Simulation summary

formula; space group; functional; result
Zr4Ru3Zn; Pmmm, no. 47; r2SCAN meta-GGA; "Zr 4d orbital occupancy per atom 3.0; occupied Zr 4d band centre relative to E_F -2.63 eV; Ru 4d orbital occupancy per atom 7.4; occupied Ru 4d band centre relative to E_F -2.75 eV; Zn 3d orbital occupancy per atom 9.9; occupied Zn 3d band centre relative to E_F -7.55 eV"
Nd3Ag4Sn4; Immm, no. 71; r2SCAN meta-GGA; "Sn 5p orbital occupancy per atom 3.2; occupied Sn 5p band centre relative to E_F -2.37 eV"
BaMg2Zn2Ge2; R-3m; r2SCAN meta-GGA; "Ba 5p orbital occupancy per atom 6.0; occupied Ba 5p band centre relative to E_F -14.04 eV; Zn 3d orbital occupancy per atom 10; occupied Zn 3d band centre relative to E_F -7.95 eV; Ge 4s orbital occupancy per atom 1.8; occupied Ge 4s band centre relative to E_F -8.64 eV"
Bi2GaAlO6; P2_1/c, no. 14; r2SCAN meta-GGA; "Ga 4p orbital occupancy per atom 0.8; VBM-referenced center of mass of the occupied Ga 4p partial DOS -4.89 eV; Al 3p orbital occupancy per atom 0.7; VBM-referenced center of mass of the occupied Al 3p partial DOS -4.81 eV; O 2p orbital occupancy per atom 5.0; VBM-referenced center of mass of the occupied O 2p partial DOS -3.03 eV"
CaMn3O6; P2_1/c, no. 14; r2SCAN+U; "Mn 3d orbital occupancy per atom 4.9; VBM-referenced center of mass of the occupied Mn 3d partial DOS -4.20 eV; O 2p orbital occupancy per atom 5.1; VBM-referenced center of mass of the occupied O 2p partial DOS -3.79 eV"
LaYNBr3; C2/m; r2SCAN+rVV10; "N 2p orbital occupancy per atom 4.0; VBM-referenced center of mass of the occupied N 2p partial DOS -1.01 eV; Br 4p orbital occupancy per atom 5.3; VBM-referenced center of mass of the occupied Br 4p partial DOS -2.59 eV"
BiAuOSe; P2_1, no. 4; r2SCAN meta-GGA; "O 2p orbital occupancy per atom 5.0; VBM-referenced center of mass of the occupied O 2p partial DOS -3.76 eV; Se 4p orbital occupancy per atom 4.6; VBM-referenced center of mass of the occupied Se 4p partial DOS -2.45 eV"
SrY3Rh8; R3m; r2SCAN meta-GGA; "Y 4d orbital occupancy per atom 2.0; occupied Y 4d band centre relative to E_F -2.47 eV; Rh 4d orbital occupancy per atom 8.3; occupied Rh 4d band centre relative to E_F -2.41 eV"
LaY3Ti4O12; Pm, no. 6; r2SCAN+U; "La 5d orbital occupancy per atom 1.2; VBM-referenced center of mass of the occupied La 5d partial DOS -5.43 eV; La 4f orbital occupancy per atom 0.3; VBM-referenced center of mass of the occupied La 4f partial DOS -4.17 eV; Y 4d orbital occupancy per atom 1.2; VBM-referenced center of mass of the occupied Y 4d partial DOS -5.44 eV"
Li2MnSn3O8; R-3m, no. 166; r2SCAN+U; "O 2p orbital occupancy per atom 5.1; VBM-referenced center of mass of the occupied O 2p partial DOS -3.79 eV"
Ce2FeO2S2; C2/m, no. 12; r2SCAN meta-GGA; "Ce 5d orbital occupancy per atom 1.3; VBM-referenced center of mass of the occupied Ce 5d partial DOS -4.73 eV; Ce 4f orbital occupancy per atom 1.2; VBM-referenced center of mass of the occupied Ce 4f partial DOS -0.48 eV; Fe 3d orbital occupancy per atom 6.3; VBM-referenced center of mass of the occupied Fe 3d partial DOS -3.51 eV"
TaNb2Au2; I4/mmm, no. 139; r2SCAN meta-GGA; "Ta 5d orbital occupancy per atom 4.0; occupied Ta 5d band centre relative to E_F -1.84 eV; Nb 4d orbital occupancy per atom 4.3; occupied Nb 4d band centre relative to E_F -2.20 eV; Au 5d orbital occupancy per atom 9.6; occupied Au 5d band centre relative to E_F -5.18 eV"
Mg15In4Al; P4/mmm; r2SCAN meta-GGA; "In 5s orbital occupancy per atom 1.7; occupied In 5s band centre relative to E_F -5.60 eV; In 5p orbital occupancy per atom 3.5; occupied In 5p band centre relative to E_F -2.49 eV; Al 3p orbital occupancy per atom 3.5; occupied Al 3p band centre relative to E_F -2.41 eV"
PbGa2Cl6; C2/c; r2SCAN+rVV10; "Pb 6s orbital occupancy per atom 1.9; VBM-referenced center of mass of the occupied Pb 6s partial DOS -5.71 eV; Pb 6p orbital occupancy per atom 1.3; Ga 4s orbital occupancy per atom 1.0; VBM-referenced center of mass of the occupied Ga 4s partial DOS -6.97 eV; Ga 4p orbital occupancy per atom 1.6"
TiNb4Tc5; P4/mmm, no. 123; r2SCAN meta-GGA; "Ti 3d orbital occupancy per atom 2.8; occupied Ti 3d band centre relative to E_F -1.90 eV; Nb 4d orbital occupancy per atom 4.1; occupied Nb 4d band centre relative to E_F -2.82 eV; Tc 4d orbital occupancy per atom 6.2; occupied Tc 4d band centre relative to E_F -2.45 eV"
Cs2KRuF6; Fm-3m, no. 225; r2SCAN meta-GGA; "F 2p orbital occupancy per atom 5.7; VBM-referenced center of mass of the occupied F 2p partial DOS -5.10 eV"